First-principles data

restructured amorphous SiO2 bearing OH groups, of which 4.1 per nm² have been replaced with fluorine, reaction OH(surface) + HF(g) → F(surface) + H2O(g), cell area 1.45 nm² | RPBE//r²SCAN+rVV10 (remark: not checked against measurements; a rebuilt layer, which a real surface needn't reach; one patch of a glass that a learned potential made) | mean energy change of the reaction on going from zero to this coverage: -0.34 eV | incremental reaction energy, averaged from 2.8 per nm² up to this coverage: -0.22 eV
Si(110):H with one H on every top-layer Si atom, after uptake of 2.4 HF per nm², reaction HF(g) → HF(surface, split or whole), cell area 1.25 nm² | r²SCAN+rVV10 (remark: this method missed its lab check on metals; a rebuilt layer, which a real surface needn't reach) | mean energy change of the reaction on going from zero to this coverage: -1.04 eV | incremental reaction energy, averaged from 1.6 per nm² up to this coverage: -1.12 eV
Cl-substituted a-HfO2 (initially bare, 7.5 O nm⁻² replaced, 2 Cl for each), reaction O(surface) + Cl2(g) → 2 Cl(surface) + 1/2 O2(g), cell area 1.20 nm² | rev-vdW-DF2//r²SCAN+rVV10 (remark: not checked against measurements; a rebuilt layer, which a real surface needn't reach; one patch of a glass that a learned potential made; the slab may be too thin) | mean energy change of the reaction on going from zero to this coverage: -0.20 eV
bare buckled-dimer Ge(100), p(2×2) cell, following nitrogen adsorption to 3.1 × 10¹⁴ cm⁻², reaction 1/2 N2(g) → N(surface), cell area 1.28 nm² | r²SCAN+rVV10 (remark: this method missed its lab check on metals; a rebuilt layer, which a real surface needn't reach) | mean energy change of the reaction on going from zero to this coverage: 0.11 eV | incremental reaction energy, averaged from 1.6 per nm² up to this coverage: 0.02 eV